Calculated properties

Ga2Fe3Cr3 (#38) by SevenNet-l3i5 (machine-learned potential) (remark: doubtful: it relaxed to a cell whose proportions differ from the given one's by over 8%) => Hill shear modulus 38.37 GPa, E_VRH 107.1 GPa
ZrHfCl4F4 (#3) by PBE+D3(BJ) => Hill shear modulus 5.72 GPa, E_VRH 14.43 GPa
rock-salt SrS (#225) by r2SCAN+D3(BJ) => Hill shear modulus 36.29 GPa, E_VRH 89.07 GPa, c11 127.1 GPa, c12 18.07 GPa, c44 27.48 GPa
AlFe2Mo (#225) by MACE-MPA-0 (machine-learned potential) (remark: not the ground state) => Hill shear modulus 88.69 GPa, E_VRH 233.5 GPa, c11 286.0 GPa, c12 175.3 GPa, c44 121.6 GPa, VRH Poisson's ratio 0.317